First-principles data

With scalar-relativistic MP2, we obtain for an isolated neutral H–Rh atom pair (lowest electronic state found, head-on collision, vs. center-of-mass energy) (remark: not checked against measurements) a distance of closest approach (at 1000 eV) of 0.1903 Å and a distance of closest approach (at 3000 eV) of 0.1021 Å.